{"compound": "CsCl-type barium monoselenide", "method": "r2SCAN meta-GGA", "harmonic average of the effective mass of holes over crystal directions [m0]": 0.398}
{"compound": "Co₂Ge₃La₂PbSi₂", "space_group": "#45", "method": "DFT-LDA", "remark": "doubtful: it includes the strain energy of another functional's geometry", "ΔE_f [eV/atom]": -0.51}
{"compound": "CoTa₂W₂", "space_group": "#139", "method": "optB88-vdW", "remark": "not the ground state", "magnetic moment per atom [μ_B/atom]": 0.09}
{"compound": "MgHg4S5", "space_group": "P3m1", "method": "DFT (PBEsol)", "cell volume per atom [Å³/atom]": 24.9}